First-principles data

Calculations on the reaction HfCl4 → HfCl3* + Cl* at a full inhibitor layer of aniline (bound by aniline → C6H6N* + ½ H2; 3.9 per nm²), less one molecule per cell, on (2×1) oxygen-covered Mo(110) surface (½ ML in threefold sites) (A = 1.82 nm² per cell) with r2SCAN+rVV10 yield a q_Bader of the reacting Mo atom at the transition state of 0.38 e, a q_Bader of the reacting O atom at the transition state of -1.24 e, a q_Bader of the reacting Hf atom at the transition state of 2.51 e and a q_Bader of the reacting Cl atom at the transition state of -0.62 e.